{"formula": "NiTe2Zr", "sg": "P3m1", "xc": "r2SCAN+rVV10", "magnetization M [Bohr magnetons per atom]": 0.00}
{"formula": "MgN4Re2", "sg": "P63/mmc", "xc": "r²SCAN", "magnetization M [Bohr magnetons per atom]": 0.00}